With DFT (r2SCAN), we obtain for a Ga atom (bonded to 4 O at 1.81 to 1.88 Å) in InGaZnO4 (amorphous) (defect-free quenched configuration #4) (remark: such values missed their lab check; a learned potential made the glass; the sign means little, as η is near 1) a ⁷¹Ga quadrupole coupling C_Q (eQV_zz/h) of 15.7 MHz and an asymmetry parameter η of the electric field gradient tensor of 0.94.

With r2SCAN with semicore states, we obtain for a Ga atom (bonded to 5 O at 1.85 to 2.15 Å) in amorphous Ga2O3 (defect-free, quenched sample 1) (remark: such values missed their lab check; a learned potential made the glass) a ⁷¹Ga quadrupole coupling C_Q (eQV_zz/h) of 18.1 MHz.